First-principles data

Crystal; Case; Method; Remark; Result
AbA/CaC/AbA/BaB-stacked 4-layer WSe2; stacking written from the bottom layer up, anion sites capitalized; HSE06 on r²SCAN+rVV10 geometries; not checked against measurements; "valence band edge E_v at the zone centre relative to the vacuum above the top surface -5.278 eV; VBM weight on layer 1 from the bottom 9 %; VBM weight on layer 2 from the bottom 35 %; VBM weight on layer 3 from the bottom 44 %; VBM weight on layer 4 from the bottom 13 %; conduction band edge at a fraction 0.53 of the path from Γ to K with respect to the vacuum level above the slab -3.600 eV"
5-layer stack of BN in Ab Bc Ab Ba Ac stacking; stacking written from the bottom layer up, anion sites capitalized; rev-vdW-DF2 with spin-orbit coupling; not checked against measurements; "VBM at K relative to the vacuum level above -5.904 eV; VBM weight on layer 1 from the bottom 98 %; VBM weight on layer 2 from the bottom 0.00 %; VBM weight on layer 3 from the bottom 1 %; VBM weight on layer 4 from the bottom 0.00 %; VBM weight on layer 5 from the bottom 0.00 %"
a 5-layer stack of MoS2 in AbA BcB AbA BcB AbA stacking; sites lettered from the bottom, anions in capitals; DFT (LDA); not checked against measurements; "vacuum-aligned VBM (upper-side vacuum) -5.366 eV; E_CBM − E_vac (top side) -4.553 eV"